Simulation summary

| Formula | Space group | System | Method | Remark | Result |
|---|---|---|---|---|---|
| CsErSe4 | P4/nbm | -1.6% uniaxial strain along [001] | PBEsol | not the ground state | unit-cell edge length a 6.152 Å; c 8.845 Å; mass per unit volume 6.112 g cm⁻³; average nearest-neighbor distance 2.691 Å; distance from erbium to the closest atom in its first coordination shell 2.935 Å; longest Er bond length in the first coordination shell 2.935 Å |
| Li5ZrP3 | C2/c | - | LDA | doubtful: it includes the strain energy of another functional's geometry | formation energy from the elements -0.81 eV/atom |
| In4CN3 | No. 221 | - | PBEsol | - | mean density of states in a window of roughly ±0.2 eV centred on EF 0.317 states/eV per atom |
| Si7C6Ge | No. 160 | under an applied pressure of 4 GPa | rev-vdW-DF2 | doubtful: the k-mesh, or the interpolation on it, may be too coarse | mean density of states in a window of roughly ±0.4 eV centred on EF 0.129 states/eV per atom |
| cubic double perovskite strontium chromium rhenium oxide | - | (110) in-plane biaxial strain of +1.2% | PBE | doubtful | mean density of states in a window of roughly ±0.2 eV centred on EF 0.545 states/eV per atom |
| AgBiCl4 | No. 12 | - | PBE+D3(BJ) | - | volume 27.6 A^3/atom |
| Sr2ZnOsO6 | No. 123 | - | PET-OMat-S (machine-learned potential) | - | second-order elastic constant C44 58.17 GPa |
| KTiPCl | No. 160 | uniaxially strained by -4.5% along [0001] | TPSS | - | net spin moment 0.25 μB/atom |
| PbTiO2Te | No. 123 | - | r²SCAN | - | volume 18.6 A^3/atom |
| ScGaO3 | No. 155 | lattice parameters set to ScAlO3 values | r2SCAN+rVV10 | - | calculated band gap 4.91 eV |
| TiWAl4 | No. 22 | - | PBE | - | mean density of states in a window of roughly ±0.2 eV centred on EF 0.875 states/eV per atom; electron spin polarization in an energy window around EF 3.67 %; largest local magnetic moment (spin contribution) 0.497 μ_B |
| Pt2NCl | P42 | - | PBE | - | volume 21.0 A^3/atom |